[PET-MAD-S 1.6 (machine-learned potential)] monoclinic HgCd2S2Se (No. 8): mean atomic volume = 26.7 Å³ per atom
[DFT (LDA)] orthorhombic Hg4SSeTe2 (No. 38): lowest ω_opt(Γ) (< 0 if imaginary) = 15.95 1/cm
[DFT-PBEsol] YNiSb (F-43m), -2.4% biaxial strain in the (001) plane (remark: without LO-TO splitting): ω_max(Γ) = 222 1/cm
[DFT (LDA)] monoclinic HfSe2I2 (No. 12): average electron effective mass = 0.73 m0
[DFT (LDA)] tetragonal PbS2 (No. 136) (remark: without LO-TO splitting): ω_max(Γ) = 304 1/cm
[DFT-r2SCAN] monoclinic MgCa2Se3 (No. 9): average ε∞ = 3.861, zero-frequency electronic refractive index (directional average) = 1.965
[DFT-HSE06] monoclinic CdMg2BeTe4 (No. 8): calculated band gap Eg = 2.73 eV
[HISS] tetragonal AlNi4CuP (No. 123), lattice parameters set to PdNi4AlP values: calculated band gap Eg = 0.00 eV
[DD-RSH-CAM] tetragonal Al2AgLiSe4 (No. 121): calculated lowest direct bandgap = 3.155 eV
[DFT-r2SCAN] Cr3MnIn2 (P4mm) (remark: doubtful): mean atomic volume = 16.9 Å³ per atom
[DFT-PBEsol] monoclinic VH4O2BrCl (No. 8) (remark: not the ground state): net spin moment = 0.33 μB/atom
[DFT-r2SCAN] triclinic VCsTeSe2 (No. 2): ΔHf = -0.86 eV per atom
[rVV10] trigonal ZrGeS2Se2 (No. 164): ΔHf = -0.89 eV per atom
[r2SCAN+D3(BJ)] monoclinic TiZrTe4 (No. 10), biaxially strained by +1.2% in the (100) plane: distance from tellurium to the furthest atom in its first coordination sphere = 2.890 Å, perpendicular strain ε⊥ along the (100) normal = -0.650 %
[PBEsol+DMFT] tetragonal VCo (No. 123): highest long-lived on-site d-electron moment in the paramagnetic (PM) phase = 0.278 μB, largest instantaneous d-electron local moment = 1.886 μB, m*/m_band = 1.391
[DFT-PBEsol] tetragonal Al4Ga3Ca (No. 123) (remark: without LO-TO splitting): ω_max(Γ) = 305 1/cm
[PET-OMAD-S (machine-learned potential)] tetragonal GaCuSiSe4 (No. 82): lowest ω_opt(Γ) (< 0 if imaginary) = 71.90 1/cm
[DFT-PBEsol] trigonal InMgRbBr6 (No. 149): Voigt–Reuss–Hill shear modulus = 6.06 GPa, isotropic Young's modulus in the Voigt–Reuss–Hill (VRH) scheme = 15.94 GPa, stiffness matrix element C11 = 30.59 GPa, stiffness matrix element C12 = 13.60 GPa, stiffness matrix element C13 = 9.85 GPa
[DFT-PBEsol] monoclinic BiLaNa2Te4 (No. 10) (remark: doubtful): hole effective mass (harmonic mean over directions) = 0.380 m0
[PET-OMAD-S (machine-learned potential)] tetragonal Hg2Zr3Hf (No. 99): lowest ω_opt(Γ) (< 0 if imaginary) = 59.98 1/cm
[r2SCAN+D3(BJ)-ATM] triclinic AgNbTaCl12 (No. 1) (remark: doubtful: the average over energy may be far from the value at the Fermi level itself, and can even change the other way): near-Fermi-level density of states (DOS, window half-width ≈ 0.4 eV) = 0.198 states/eV per atom
[HSE12s] monoclinic NiTa5 (No. 12): calculated band gap Eg = 0.00 eV
[HISS] tetragonal Al2Ru3W (No. 123): calculated band gap Eg = 0.00 eV
[CAM-B3LYP] In5Al2As7 (R3m): calculated lowest direct bandgap = 3.088 eV